Simulation summary

Within DFT-HSE06, the S–Cl complex (S_Si–Cl_i) in Si (silicon) (charge 0, spin 1/2, about Cs symmetry, nucleus: Si with 4 Si at 2.35 to 2.36 Å, 5.61 Å from the atom with the most spin, mean of 2 alike) is found to have a spin density integrated over the atom's Voronoi cell of 0.019 electrons, a net s-electron spin within the atom's projector augmented-wave sphere of 0.004 electrons and a site-projected net spin of p character (PAW sphere) of 0.006 electrons.